Computed values

a calculation of effective masses (r2SCAN on HSE06's structure, without spin-orbit coupling) gives cubic antiperovskite Ca3BiN a splitting between the spin-up and spin-down valence band maxima of 0.00 eV.

a calculation of effective masses (r2SCAN on HSE06's structure, without spin-orbit coupling) predicts that YTa3O9 (P21/m) has a splitting between the spin-up and spin-down valence band maxima of 0.00 eV.